Simulation summary

| formula | space group | case | functional | result |
|---|---|---|---|---|
| WMoGe$_{2}$Si$_{2}$ | P4/mmm | Si$_{\mathrm{Mo}}^{×}$ defect, relative to the pure elements, supercell of 24 atoms | MACE-MPA-0 (machine-learned potential) | defect formation enthalpy ΔH$_{f}$ 2.90 eV |
| La$_{2}$Au$_{3}$Zn$_{6}$ | P31m | - | DFT (PBEsol) | density of states within about 0.4 eV of the Fermi energy 0.572 states/eV per atom |
| PbSnSe$_{2}$ | Cmmm | - | r²SCAN+rVV10 | V/N 27.8 Å³/atom |
| Ni$_{7}$Cu$_{2}$(10-10) surface | P-62m | 17.6 Å thick film | BEEF-vdW | workfunction 5.13 eV |
| MgBe$_{2}$Hg$_{9}$S$_{6}$Te$_{6}$ | Cm | - | PET-OMat-S (machine-learned potential) | polycrystalline transverse sound velocity 1.518 km s⁻¹; Debye temperature from elastic constants 165.0 K |
| LaAg2SnGe | I4mm | (100) surface, 4.4 Å film | DFT (PBEsol) | density of states within about 0.2 eV of the Fermi energy 0.331 states/eV per atom |
| Pb$_{3}$SnS$_{4}$ | Pmn2$_{1}$ | - | hybrid DFT (HSE06) | lattice parameter along the a axis 11.88 angstrom; lattice parameter b 6.139 angstrom; lattice parameter c 5.995 angstrom |
| MgZn6O7 | Cm | Ag substituting for Zn (site 3 of 6), 1 in 18 | optPBE-vdW | net μ$_{spin}$ per cell 0.999 μ_B; maximum local spin moment 0.255 μ_B |
| MgAgBi(110) surface | F-43m | 16.4 Å thick film | DFT (PBEsol) | density of states within about 0.2 eV of the Fermi energy 0.224 states/eV per atom |
| ordered Ag$_{2}$S$_{0.5}$Se$_{0.5}$ | P4mm | Zn$_{\mathrm{Ag}}$ defect, 1 out of 16 | hybrid DFT (HSE06) | theoretical largest eigenvalue gap in the neighborhood of the Fermi level 1.595 eV; theoretical energy gap between occupied and unoccupied states 0.000 eV |
| SrPtAl$_{2}$(11-20) surface | R-3m | 8.6 Å thick film | hybrid DFT (HSE06) | theoretical bandgap energy 0.00 eV |
| V2MoAu | P4/mmm | (110) surface, 4.4 Å film | HISS | density of states within about 0.2 eV of the Fermi energy 0.618 states/eV per atom |